Q: What does PBEsol give for Ba-alloyed rock-salt MgO containing 4 Ba in place of Mg per 16 formula units (one quasi-random cell, stress-free, space group P1, pseudocubic axes a ≤ b ≤ c) (remark: not checked against measurements; the rock-salt cell is probably only metastable; the rock-salt cell is partly reconstructed; includes local shifts around the defects)?
A: The average polar displacement of Mg along a is 0.074 Å, the polar displacement parallel to b averaged over magnesium sites is 0.258 Å, the site-averaged Mg polar displacement δc is 0.202 Å and the P_ionic from formal oxidation states is 28.2 μC cm⁻².

Q: What does r²SCAN+rVV10 give for rocksalt MgO with 1 Zr_Mg and 2 Li_Mg per 16 f.u. (lowest arrangement found, stress-free, space group Cm, pseudocubic axes a ≤ b ≤ c) (remark: not checked against measurements; includes local shifts around the defects)?
A: The average polar displacement of Mg along a is 0.004 Å, the polar displacement parallel to b averaged over magnesium sites is 0.000 Å, the site-averaged Mg polar displacement δc is 0.005 Å and the P_ionic from formal oxidation states is 0.9 μC cm⁻².